- vapor-phase elimination of atomic Br from MnOBr2 to give MnOBr: B2GP-PLYP-D3(BJ)//ωB97X-D3(BJ) (remark: not checked against measurements; spin-contaminated) bond dissociation energy at 0 K 1.76 eV
- single O atom inserted into amorphous TiSi, strongest binding site in one cell, Ti neighbor distances 1.92/1.97/2.04/2.05 Å: r2SCAN (remark: a most stable site has a host atom moved to another place, and a lower one may have been missed; a learned potential made the glass) Bader charge of O -1.34 e, rough partial volume of O 5.9 Å³, largest displacement of a host atom (one of Si) 1.69 Å
- clean AlAs(110), band of the bend of AsH bonded to three Al (the higher in wavenumber of 2 such; one mode per cell) at the reacting site after the step AsH2C(CH3)3(g) → AsHC(CH3)3* + H* (at two bonded surface atoms (bare Al and bare As)), 1.4 nm² cell: rev-vdW-DF2 (remark: the product may have lower forms) harmonic wavenumber 555 cm-1
- α-cristobalite SiO2(101) with 4.9 Q3 silanols (single Si-OH) per nm², reaction O-H* + SiPh(OMe)3 → O-SiPh(OMe)2* + MeOH (first ligand exchange), surface cell area 1.63 nm²: transition-state theory on rev-vdW-DF2//r2SCAN+rVV10 (remark: r2SCAN+rVV10 missed its lab check on barriers; a higher saddle may lie on the way) log10 of the rate constant of crossing the barrier in s⁻¹ (from the adsorbed state, 100 °C) -1.0, log10 of the rate constant of crossing the barrier in s⁻¹ (from the adsorbed state, 200 °C) 1.6, log10 of the rate constant of crossing the barrier in s⁻¹ (from the adsorbed state, 300 °C) 3.4, log10 of the rate constant of crossing the barrier in s⁻¹ (from the adsorbed state, 400 °C) 4.6
- silicon, substitutional Cu impurity (Cu_Si), charge -2, spin 1/2, about Cs symmetry, nucleus: Cu with 4 Si at 2.27 to 2.31 Å, part of the defect, 2.31 Å from the atom with the most spin: HSE06 (remark: transition-metal guests' couplings missed their lab check; much of the isotropic part may be the PAW potential's error; the orbital term is left out, and may be large) principal ⁶³Cu hyperfine value (smallest in size) -77.3 MHz, principal ⁶³Cu hyperfine value (middle in size) 91.2 MHz, principal ⁶³Cu hyperfine value (largest in size) -139 MHz, core-polarization part of the isotropic ⁶³Cu hyperfine coupling -23.8 MHz
- Ir (space group Fm-3m), interstitial H at the intrinsic stacking fault on (111): r2SCAN Bader charge of H (on the lowest site in the fault) -0.07 e, distance from H to its nearest atom (on the lowest site in the fault) 1.975 Å, Bader charge of H (far from the fault) -0.02 e, distance from H to its nearest atom (far from the fault) 1.968 Å, relaxation volume (far from the fault) 2.6 Å³
- gas-phase dissociative ionization e⁻ + MgMe(NH2) → Mg(NH2)⁺ + CH3 + 2 e⁻: PBE0-D3(BJ)//ωB97X-D3(BJ) (remark: not checked against measurements) thermochemical threshold energy at 0 K 9.80 eV
- nonpolar orthorhombic Pbcn HfO2 co-doped with 3.12% Nb on the cation sublattice and 1.56% N on the anion sublattice, cell and ions relaxed to zero stress, single Hf31NbO63N SQS cell: r2SCAN+rVV10 mean Bader charge of Nb 2.75 e, mean Bader charge of Hf 2.74 e, mean Bader charge of O -1.37 e, mean Bader charge of N -1.54 e
- platinum silicide (space group Pnma, No. 62), off-center substitutional F at the Pt site: RPBE + defect scattering theory (remark: not checked against measurements; the crystal distorts easily, so it may depend on the cell) residual resistivity in the dilute limit (averaged over directions) 27.2 μΩ cm per at.%
- the gas-phase dissociation TaOCl → TaO + Cl: CCSD(T)//ωB97X-D3(BJ) (remark: not checked against measurements; a ground state's spin is unsure; lacks the spin-orbit correction) bond dissociation energy at 0 K 4.38 eV
- alpha-alumina, interstitial F (F_i): r2SCAN (remark: the spin is unsure; a lower state may be missing) unpaired electrons (charge +3) 0.0, unpaired electrons (charge +2) 1, unpaired electrons (charge +1) 0.0, unpaired electrons (charge -1) 0.0, local moment on the F atom (charge +2, in its PAW sphere) 0.01 μB
- reaction Rh(SiH3)(CO)3⁺(g) → Rh(CO)3(g) + SiH3⁺(g): ωB97M-V//ωB97X-D3(BJ) (remark: not checked against measurements) dissociation energy at 0 K 2.82 eV
- aqueous-phase reaction of Si(OH)2(OSiH3)(CH2CH3) with H3PO4 to form Si(OH)2(CH2CH3)(OP(O)(OH)2) and SiH3(OH), in pure water, 1 M undissociated molecules, continuum solvation only: PBE0-D3(BJ)/SMD//B3LYP-D4 (remark: checked against only a few measurements) Gibbs energy of reaction at 25 °C 6.0 kJ/mol
- gallium arsenide, H substituting for As (H_As), neutral, off-site H, vacancy–interstitial-like, defect concentration 1×10²⁰ cm⁻³: HSE06 (partly with r2SCAN force constants) + T-matrix and Boltzmann transport (remark: the same calculation in r2SCAN missed its lab check; from a small supercell, whose images affect the defect strongly; rough, as an atom is too loosely held to be harmonic) mean phonon-defect scattering rate from the mass change alone (0.5 THz) 0.011 ns⁻¹, mean phonon-defect scattering rate from the mass change alone (1 THz) 0.18 ns⁻¹, mean phonon-defect scattering rate from the mass change alone (1.5 THz) 1.0 ns⁻¹, mean phonon-defect scattering rate from the mass change alone (2 THz) 4.8 ns⁻¹, mean phonon-defect scattering rate from the mass change alone (3 THz) 29 ns⁻¹, mean phonon-defect scattering rate from the mass change alone (4 THz) 12 ns⁻¹
- trifluoroacetylacetone (enol) adsorbed on Ru(0001), with a quarter layer of O in hcp hollows (2×2), undissociated, 0.99 molecules/nm²: r2SCAN+rVV10 deformation energy of the surface 0.26 eV, deformation energy of the adsorbate 2.38 eV, interaction energy of the deformed adsorbate and surface -4.10 eV, nonlocal dispersion term of the adsorption energy -0.83 eV
- two-atom system of uncharged Ge and Hg in free space, energies in the center-of-mass system, classical scattering by the repulsive branch of the lowest state identified: scalar-relativistic Hartree-Fock (remark: not checked against measurements) momentum-transfer cross section (at 100 eV) 4.88 Å², momentum-transfer cross section (at 300 eV) 3.18 Å², momentum-transfer cross section (at 1000 eV) 1.79 Å², momentum-transfer cross section (at 3000 eV) 0.988 Å²
- Pt adatom on a free-standing graphene sheet with a C monovacancy edged by 3 N dopants, one on each rim site: rev-vdW-DF2 on r2SCAN+rVV10 geometries (remark: not checked against measurements; assumes that the spin changes freely) barrier to pass through the sheet from where it lands 2.14 eV
- gas-phase formation of Al(CH3)2Cl and H2 from AlH(CH3)2 and HCl by protonolysis: CCSD(T)//ωB97X-D3(BJ) reaction enthalpy at 298 K -160.5 kJ/mol
- elementary step NH3* + * → NH2* + H* on Cu(111): harmonic transition-state theory on RPBE//rev-vdW-DF2 log10 of the forward rate constant in s⁻¹ (200 °C) -4.1, log10 of the forward rate constant in s⁻¹ (300 °C) -1.2, log10 of the forward rate constant in s⁻¹ (400 °C) 0.9, log10 of the backward rate constant in s⁻¹ (300 °C, per site at unit coverages) 5.2, log10 of the reaction probability per collision from the gas (300 °C) -14.9
- Al-doped Pbcn HfO2 (18.8 cat.% Al) with compensating O vacancies on 4.69% of O sites, cell and ions relaxed to zero stress, single Hf26Al6O61 SQS cell: HSE06 on r2SCAN+rVV10 geometries (remark: not checked against measurements; the polar phase is strongly distorted) highest filled level relative to the polar Pca21 phase's (aligned at the anions) -0.27 eV, lowest empty level relative to the polar Pca21 phase's (aligned at the anions) -0.24 eV
- a free-standing (111) film of 5 cation layers cut from monoclinic (P21/c) HfO2, at -3% biaxial strain, bare: r2SCAN+rVV10 (remark: not checked against measurements) surface energy (mean of both faces, relative to the equally strained crystal) 1.64 J/m2, energy relative to the bulk monoclinic (P21/c) phase without strain 540.2 meV per cation, energy of the equally strained crystal that it was cut from relative to the bulk monoclinic (P21/c) phase without strain 72.0 meV per cation, magnitude of the difference between its faces' vacuum levels 0.00 eV
- gas-phase dissociation AlPhCl2⁻ → AlPhCl⁻ + Cl: ωB97M-V//ωB97X-D3(BJ) (remark: not checked against measurements) dissociation energy at 0 K 4.19 eV
- ZrO2:Zn,W (3.12 and 3.12 cat%, respectively) in the monoclinic P21/c phase, cell and ions relaxed to zero stress, single Zr30ZnWO64 SQS cell: HSE06 (remark: not checked against measurements) mean optical permittivity 4.55
- 4H-silicon carbide, interstitial H adjacent to a C-on-Si antisite defect (H_i–C_Si), quasi-cubic Si site, spin moment 1 μB in charge state 0 and 0 μB in charge state -1: r2SCAN (remark: such energies were too low in their lab check) vertical photoionization energy (electron release from charge -1) 1.13 eV, vertical emission energy if radiative (hole capture at charge -1) 1.48 eV